Compound, Space group, Case, Theory, Volume [Å³ per atom]
CdAsBr, P21/m, -, rVV10, 29.3
AgPtPd2, P4/mmm, -, LDA, 14.7
Ga₅BSb₆, "Pmm2, #25", -, PET-OMAD-S+D3(BJ) (machine-learned potential), 25.5
SrTiSi₂O₇, "Cmcm, #63", -0.75% [001] uniaxial strain, HSE06, 12.5